Pt2Ti2GeSi (R3m, no. 160), +0.8% isotropic strain within the (0001) plane; DFT-PBE; hole mass (harmonic mean over directions) 0.696 m_e; energy relative to the unstrained cell 1.749 meV/atom; mean in-plane stress, positive in tension 2.308 GPa
TiSiC2 (P3m1, no. 156), +1% isotropic strain within the (0001) plane; DFT-PBEsol (remark: doubtful); mean electron effective mass 0.81 m_e
InHF2 (P4/mmm, no. 123); PET-OMAD-S (machine-learned potential); volume 16.4 Å³/atom
BiGaZn6 (R-3m, no. 166); PET-OMat-S (machine-learned potential); formation energy 0.12 eV/atom
PtSSe, nanosheet, in-plane ε_xx = ε_yy = +1%; MS2; energy relative to the unstrained cell 2.148 meV/atom; mean in-plane stress, positive in tension 1.045 N/m
Bi2Co3Te2 (C2/m, no. 12); WC; net magnetic moment 0.18 μB/atom
MoWN2 (P-3m1, no. 164), +1% isotropic strain within the (0001) plane; DFT-PBEsol; volume 10.0 Å³/atom
In4Ag3Au (P3m1, no. 156); PET-OMat-S (machine-learned potential) (remark: without LO-TO splitting); highest zone-center phonon frequency 148 cm-1
NbVO4 (P21/c, no. 14), moments aligned ferromagnetically; DFT-PBE; density of states within about 0.4 eV of the Fermi level 0.425 states/eV per atom; spin polarisation near the Fermi level 82.50 %; largest spin moment on one atom 1.688 μB
PtMnTe2 (P-3m1, no. 164); DFT-PBE; volume 22.3 Å³/atom
Hg2PF (R3m, no. 160), at p = 1.5 GPa; optB88-vdW; density of states within about 0.2 eV of the Fermi level 0.209 states/eV per atom
V3CB2 (Amm2, no. 38); DFT-r2SCAN; calculated band gap 0.00 eV
Ti2CdPb (Pmmm); DFT-PBE; density of states within about 0.4 eV of the Fermi level 0.919 states/eV per atom
Ga2SeS, nanosheet, in-plane ε_xx = ε_yy = +1%; PBE+SOC; calculated band gap 1.83 eV
CuScO2 (P3m1, no. 156); DFT-r2SCAN; mean electron effective mass 0.48 m_e
HfPbCa2O6 (I4/m, no. 87); DFT-PBEsol (remark: doubtful); hole mass (harmonic mean over directions) 4.553 m_e
Zr4HfO10 (R-3m, no. 166), at p = 6 GPa; DFT-PBE; mean electron effective mass 0.86 m_e
NiPdCo2 (P-6m2, no. 187); MACE-MPA-0 (machine-learned potential); volume 12.3 Å³/atom
GeSb2O6 (R3, no. 146), constrained to the SnSb2O6 lattice; DFT-HSE06; calculated band gap 1.90 eV
VTaO5 (Cm, no. 8), under uniaxial strain of +4.5% in the [100] direction; DFT-PBEsol; lattice constant a 12.95 Å; lattice constant b 3.671 Å; lattice constant c 3.850 Å; density 5.659 g/cm³; mean distance to the nearest neighbour 1.808 Å; shortest distance from Ta to its first shell of neighbours 1.909 Å
WPBr (P-6m2), on the lattice of WPCl; DFT (LDA); density of states within about 0.2 eV of the Fermi level 0.752 states/eV per atom
HfY2GeO7 (Cm, no. 8); DFT-PBE; density 6.361 g/cm³; mean distance to the nearest neighbour 1.986 Å; lattice constant a 26.36 Å; lattice constant b 3.652 Å; lattice constant c 5.899 Å; β of the conventional cell 95.98 °
Zn3Cd2S4Se (R3m, no. 160); DFT-r2SCAN; lattice constant a 3.975 Å; lattice constant c 49.25 Å; density 4.643 g/cm³; mean distance to the nearest neighbour 2.406 Å; shortest distance from Cd to its first shell of neighbours 2.503 Å; longest distance from Cd to its first shell of neighbours 2.537 Å
ZrHf3Si4 (Pm), -1.2% biaxial strain in the (001) plane; DFT-PBE; longest distance from Zr to its first shell of neighbours 2.917 Å; strain normal to the (001) plane 1.024 %